Calculated properties

Q: What does HSE06 ΔSCF on r2SCAN+rVV10 geometries give for a surface Ga atom (bonded to 4 O, and to O of the adsorbate; 2.2 Å below the adsorbate-free surface's top heavy atom) beside intact adsorbed MoO2Cl2 on clean amorphous InGaZnO₄ surface (0.86 nm⁻² coverage) (remark: its lab check passed, but had no case like this; one small patch, and a learned potential made the glass; partly dissociated, with a bond stretched by over 18%; its calibration, in a metal, may not carry over; at best metastable, as a reacted form is lower)?
A: The gallium 2p3/2 ionisation energy referred to the adsorbate-free surface's vacuum level after calibration against a single measured line is 1123.78 eV.